We ran LDA on Ce-doped monoclinic HfO₂ (P21/c) with 12.5% of cation sites substituted (fully relaxed Hf₂₈Ce₄O₆₄ supercell, one special quasi-random structure) and found that its shortest edge of the pseudocubic cell is 5.116 Å, its middle edge of the pseudocubic cell is 5.179 Å and its longest edge of the pseudocubic cell is 5.265 Å.
We ran r2SCAN+rVV10 on tetragonal (P42/nmc) ZrO2 with La on 6.25% of the cation sites and Mo on 3.12% of the cation sites (stress-free, one quasi-random Zr29La2MoO64 cell) (remark: not checked against measurements) and found that its shortest edge of the pseudocubic cell is 5.116 Å, its middle edge of the pseudocubic cell is 5.148 Å and its longest edge of the pseudocubic cell is 5.210 Å.
We ran PBEsol on antipolar o-ZrO₂ (Pbca) with Ce substituted at 6.25% of the cation sites (film constrained in plane to the (111) net of the polar phase, biaxially strained by +2%, own lowest-energy orientation, alloy modeled by one Zr₃₀Ce₂O₆₄ SQS) (remark: not checked against measurements) and found that its shortest edge of the pseudocubic cell is 5.106 Å, its middle edge of the pseudocubic cell is 5.131 Å and its longest edge of the pseudocubic cell is 5.305 Å.
When HfO₂ + 3.12 at.% Ba (cation basis), orthorhombic Pbca, antipolar, with 1.56% of O sites empty to balance the dopant charge (film constrained in plane to the (001) net of the polar phase, biaxially strained by +2%, own lowest-energy orientation, alloy modeled by one Hf₃₁BaO₆₃ SQS) is calculated with r²SCAN (remark: not checked against measurements), the shortest edge of the pseudocubic cell is 4.949 Å, the middle edge of the pseudocubic cell is 5.134 Å and the longest edge of the pseudocubic cell is 5.375 Å.
When monoclinic (P21/c) ZrO2 with Al on 12.5% of the cation sites and compensating vacancies on 3.12% of the O sites, with the dopants filling adjacent cation planes in turn, normal to the polar phase's a axis (fully relaxed Zr₂₈Al₄O₆₂ supercell) is calculated with r²SCAN (remark: not checked against measurements), the shortest edge of the pseudocubic cell is 5.142 Å, the middle edge of the pseudocubic cell is 5.158 Å and the longest edge of the pseudocubic cell is 5.285 Å.
We ran LDA on Hf₀.₇₅Zr₀.₂₅O₂ in the tetragonal P42/nmc structure with Sc replacing 6.25% of the cations, charge-balanced by vacancies on 1.56% of the O sites (fully relaxed Hf₂₃Zr₇Sc₂O₆₃ supercell, one special quasi-random structure) (remark: not checked against measurements) and found that its shortest edge of the pseudocubic cell is 5.008 Å, its middle edge of the pseudocubic cell is 5.008 Å and its longest edge of the pseudocubic cell is 5.080 Å.
When HfO₂ + 6.25 at.% Al (cation basis), orthorhombic Pbca, antipolar, with 1.56% of O sites empty to balance the dopant charge (film constrained in plane to the (111) net of the polar phase, biaxially strained by +3%, own lowest-energy orientation, alloy modeled by one Hf₃₀Al₂O₆₃ SQS) is calculated with r²SCAN (remark: not checked against measurements), the shortest edge of the pseudocubic cell is 5.067 Å, the middle edge of the pseudocubic cell is 5.088 Å and the longest edge of the pseudocubic cell is 5.286 Å.
We ran LDA on antipolar o-HfO₂ (Pbca) with Ge substituted at 25% of the cation sites (fully relaxed Hf₂₄Ge₈O₆₄ supercell, one special quasi-random structure) (remark: not checked against measurements) and found that its shortest edge of the pseudocubic cell is 4.947 Å, its middle edge of the pseudocubic cell is 4.986 Å and its longest edge of the pseudocubic cell is 5.062 Å.
We ran r2SCAN+rVV10 on HfO₂ in the tetragonal P42/nmc structure with Cd replacing 6.25% of the cations, charge-balanced by vacancies on 3.12% of the O sites (fully relaxed Hf₃₀Cd₂O₆₂ supercell, one special quasi-random structure) (remark: not checked against measurements; the tetragonal cell is distorted, and is tetragonal only on average) and found that its shortest edge of the pseudocubic cell is 5.087 Å, its middle edge of the pseudocubic cell is 5.088 Å and its longest edge of the pseudocubic cell is 5.129 Å.
We ran PBEsol on the polar Pca2₁ phase of Hf₀.₅Zr₀.₅O₂ with 6.25 cat.% Ce (film constrained in plane to the (001) net of the polar phase, biaxially strained by +1%, own lowest-energy orientation, alloy modeled by one Hf₁₅Zr₁₅Ce₂O₆₄ SQS) (remark: not checked against measurements) and found that its shortest edge of the pseudocubic cell is 5.032 Å, its middle edge of the pseudocubic cell is 5.112 Å and its longest edge of the pseudocubic cell is 5.313 Å.
We ran PBEsol on ZrO₂ in the tetragonal P42/nmc structure with Mn replacing 9.38% of the cations, charge-balanced by vacancies on 4.69% of the O sites (fully relaxed Zr₂₉Mn₃O₆₁ supercell, one special quasi-random structure) (remark: not checked against measurements; an electronic state is unsure) and found that its shortest edge of the pseudocubic cell is 5.068 Å, its middle edge of the pseudocubic cell is 5.071 Å and its longest edge of the pseudocubic cell is 5.128 Å.
When antipolar orthorhombic (Pbca) HfO2 with Al on 12.5% of the cation sites and compensating vacancies on 3.12% of the O sites, with the dopants clustered on neighbouring sites (fully relaxed Hf₂₈Al₄O₆₂ supercell) is calculated with PBEsol (remark: not checked against measurements), the shortest edge of the pseudocubic cell is 4.950 Å, the middle edge of the pseudocubic cell is 4.984 Å and the longest edge of the pseudocubic cell is 5.187 Å.
We ran PBEsol on antipolar orthorhombic (Pbca) Hf0.5Zr0.5O2 with Ga on 3.12% of the cation sites, Sc on 3.12% of the cation sites and compensating vacancies on 1.56% of the O sites (stress-free, one quasi-random Hf15Zr15GaScO63 cell) (remark: not checked against measurements) and found that its shortest edge of the pseudocubic cell is 5.003 Å, its middle edge of the pseudocubic cell is 5.061 Å and its longest edge of the pseudocubic cell is 5.220 Å.
We ran r²SCAN on Hf₀.₅Zr₀.₅O₂ + 3.12 at.% Ca (cation basis), orthorhombic Pbca, antipolar, with 1.56% of O sites empty to balance the dopant charge (film constrained in plane to the (001) net of the polar phase, biaxially strained by +2%, own lowest-energy orientation, alloy modeled by one Zr₁₆Hf₁₅CaO₆₃ SQS) (remark: not checked against measurements) and found that its shortest edge of the pseudocubic cell is 4.963 Å, its middle edge of the pseudocubic cell is 5.157 Å and its longest edge of the pseudocubic cell is 5.374 Å.
When antipolar orthorhombic (Pbca) ZrO2 with Sr on 3.12% of the cation sites and compensating vacancies on 1.56% of the O sites (clamped to the polar phase's (001) plane at -2% biaxial strain, in its own lowest orientation, one quasi-random Zr31SrO63 cell) is calculated with r2SCAN+rVV10 (remark: not checked against measurements), the shortest edge of the pseudocubic cell is 4.965 Å, the middle edge of the pseudocubic cell is 5.176 Å and the longest edge of the pseudocubic cell is 5.283 Å.
We ran r²SCAN on monoclinic (P21/c) ZrO2 with Y on 12.5% of the cation sites and compensating vacancies on 3.12% of the O sites, with the dopants filling adjacent cation planes in turn, normal to the polar phase's a axis (fully relaxed Zr₂₈Y₄O₆₂ supercell) and found that its shortest edge of the pseudocubic cell is 5.203 Å, its middle edge of the pseudocubic cell is 5.232 Å and its longest edge of the pseudocubic cell is 5.365 Å.
We ran r²SCAN on ZrO₂ + 3.12 at.% Ba (cation basis), orthorhombic Pbca, antipolar, with 1.56% of O sites empty to balance the dopant charge (film constrained in plane to the (111) net of the polar phase, biaxially strained by +3%, own lowest-energy orientation, alloy modeled by one Zr₃₁BaO₆₃ SQS) (remark: not checked against measurements) and found that its shortest edge of the pseudocubic cell is 5.139 Å, its middle edge of the pseudocubic cell is 5.187 Å and its longest edge of the pseudocubic cell is 5.360 Å.
We ran PBEsol on (Y,Ta)-codoped Hf₀.₅Zr₀.₅O₂ in the non-polar Pbcn phase, with Y on 12.5% and Ta on 12.5% of cation sites (fully relaxed Hf₁₂Zr₁₂Y₄Ta₄O₆₄ supercell, one special quasi-random structure) (remark: not checked against measurements) and found that its shortest edge of the pseudocubic cell is 4.965 Å, its middle edge of the pseudocubic cell is 5.213 Å and its longest edge of the pseudocubic cell is 5.700 Å.
When Gd-doped monoclinic Hf₀.₅Zr₀.₅O₂ (P21/c) with Gd on 6.25% of cation sites and charge-compensating vacancies on 1.56% of O sites (film constrained in plane to the (001) net of the polar phase, biaxially strained by -2%, own lowest-energy orientation, alloy modeled by one Hf₁₅Zr₁₅Gd₂O₆₃ SQS) is calculated with LDA (remark: not checked against measurements), the shortest edge of the pseudocubic cell is 4.915 Å, the middle edge of the pseudocubic cell is 5.109 Å and the longest edge of the pseudocubic cell is 5.345 Å.
We ran LDA on ZrO₂ in the tetragonal P42/nmc structure with Zn replacing 6.25% of the cations, charge-balanced by vacancies on 3.12% of the O sites (fully relaxed Zr₃₀Zn₂O₆₂ supercell, one special quasi-random structure) (remark: not checked against measurements) and found that its shortest edge of the pseudocubic cell is 5.031 Å, its middle edge of the pseudocubic cell is 5.035 Å and its longest edge of the pseudocubic cell is 5.096 Å.
When antipolar o-Hf₀.₅Zr₀.₅O₂ (Pbca) with Ti substituted at 6.25% of the cation sites (film constrained in plane to the (111) net of the polar phase, biaxially strained by +3%, own lowest-energy orientation, alloy modeled by one Hf₁₅Zr₁₅Ti₂O₆₄ SQS) is calculated with r2SCAN+rVV10 (remark: not checked against measurements), the shortest edge of the pseudocubic cell is 5.067 Å, the middle edge of the pseudocubic cell is 5.110 Å and the longest edge of the pseudocubic cell is 5.294 Å.
We ran LDA on tetragonal (P42/nmc) ZrO2 with C on 3.12% of the cation sites (stress-free, one quasi-random Zr31CO64 cell) (remark: not checked against measurements) and found that its shortest edge of the pseudocubic cell is 5.037 Å, its middle edge of the pseudocubic cell is 5.037 Å and its longest edge of the pseudocubic cell is 5.099 Å.
We ran r²SCAN on the P42/nmc tetragonal modification of ZrO₂ (pinned to the (101) surface mesh of the polar phase at +3% biaxial strain, own lowest-energy film orientation) (remark: not checked against measurements; the tetragonal cell is distorted, and is tetragonal only on average) and found that its shortest edge of the pseudocubic cell is 5.081 Å, its middle edge of the pseudocubic cell is 5.224 Å and its longest edge of the pseudocubic cell is 5.254 Å.
We ran r2SCAN+rVV10 on Sc/W co-doped tetragonal Hf₀.₅Zr₀.₅O₂ (P42/nmc) with 6.25% Sc and 3.12% W on the cation sites (fully relaxed Zr₁₅Hf₁₄Sc₂WO₆₄ supercell, one special quasi-random structure) (remark: not checked against measurements) and found that its shortest edge of the pseudocubic cell is 5.063 Å, its middle edge of the pseudocubic cell is 5.063 Å and its longest edge of the pseudocubic cell is 5.186 Å.
We ran r²SCAN on Ti-doped monoclinic ZrO₂ (P21/c) with 6.25% of cation sites substituted (film constrained in plane to the (111) net of the polar phase, biaxially strained by +3%, own lowest-energy orientation, alloy modeled by one Zr₃₀Ti₂O₆₄ SQS) (remark: not checked against measurements) and found that its shortest edge of the pseudocubic cell is 4.995 Å, its middle edge of the pseudocubic cell is 5.179 Å and its longest edge of the pseudocubic cell is 5.348 Å.
We ran r2SCAN+rVV10 on Sc/F co-doped HfO₂ (antipolar o-phase, Pbca, 3.12% Sc on cation sites, 1.56% F on anion sites) (fully relaxed Hf₃₁ScO₆₃F supercell, one special quasi-random structure) (remark: not checked against measurements) and found that its shortest edge of the pseudocubic cell is 4.991 Å, its middle edge of the pseudocubic cell is 5.051 Å and its longest edge of the pseudocubic cell is 5.218 Å.
We ran HSE06 on tetragonal (P42/nmc) ZrO2 with La on 12.5% of the cation sites and compensating vacancies on 3.12% of the O sites (stress-free, one quasi-random Zr28La4O62 cell) (remark: not checked against measurements; the tetragonal cell is distorted, and is tetragonal only on average) and found that its shortest edge of the pseudocubic cell is 5.154 Å, its middle edge of the pseudocubic cell is 5.158 Å and its longest edge of the pseudocubic cell is 5.221 Å.
When nonpolar orthorhombic Pbcn HfO₂ co-doped with 6.25 cat.% Al and 3.12 cat.% Si and charge-compensated by vacancies on 1.56% of the oxygen sites (fully relaxed Hf₂₉Al₂SiO₆₃ supercell, one special quasi-random structure) is calculated with r2SCAN+rVV10 (remark: not checked against measurements), the shortest edge of the pseudocubic cell is 4.892 Å, the middle edge of the pseudocubic cell is 5.126 Å and the longest edge of the pseudocubic cell is 5.572 Å.
We ran r²SCAN on tetragonal (P42/nmc) Hf0.5Zr0.5O2 with Er on 6.25% of the cation sites and compensating vacancies on 1.56% of the O sites (clamped to the polar phase's (001) plane at 0% biaxial strain, in its own lowest orientation, one quasi-random Hf15Zr15Er2O63 cell) (remark: not checked against measurements; the tetragonal cell is distorted, and is tetragonal only on average) and found that its shortest edge of the pseudocubic cell is 5.065 Å, its middle edge of the pseudocubic cell is 5.110 Å and its longest edge of the pseudocubic cell is 5.277 Å.
We ran PBEsol on ZrO₂ in the tetragonal P42/nmc structure with Ga replacing 12.5% of the cations, charge-balanced by vacancies on 3.12% of the O sites (film constrained in plane to the (001) net of the polar phase, biaxially strained by -2%, own lowest-energy orientation, alloy modeled by one Zr₂₈Ga₄O₆₂ SQS) (remark: not checked against measurements; the tetragonal cell is distorted, and is tetragonal only on average) and found that its shortest edge of the pseudocubic cell is 4.936 Å, its middle edge of the pseudocubic cell is 5.144 Å and its longest edge of the pseudocubic cell is 5.158 Å.
We ran r2SCAN+rVV10 on Ba-doped monoclinic ZrO₂ (P21/c) with Ba on 3.12% of cation sites and charge-compensating vacancies on 1.56% of O sites (fully relaxed Zr₃₁BaO₆₃ supercell, one special quasi-random structure) (remark: not checked against measurements) and found that its shortest edge of the pseudocubic cell is 5.125 Å, its middle edge of the pseudocubic cell is 5.260 Å and its longest edge of the pseudocubic cell is 5.293 Å.
When monoclinic (P21/c) ZrO2 with Mg on 9.38% of the cation sites and compensating vacancies on 4.69% of the O sites (stress-free, one quasi-random Zr29Mg3O61 cell) is calculated with r²SCAN (remark: not checked against measurements), the shortest edge of the pseudocubic cell is 5.162 Å, the middle edge of the pseudocubic cell is 5.188 Å and the longest edge of the pseudocubic cell is 5.316 Å.